Simulation summary

Task: estimate the DFT (r2SCAN) result for C1 Co2 Ga1 Y1 in Cmcm, no. 63.
Answer: elastic tensor component C<sub>11</sub> 222 GPa, elastic tensor component C<sub>12</sub> 83.1 GPa, elastic tensor component C<sub>13</sub> 119 GPa, elastic tensor component C<sub>22</sub> 244 GPa, elastic tensor component C<sub>23</sub> 71.4 GPa and elastic tensor component C<sub>33</sub> 253 GPa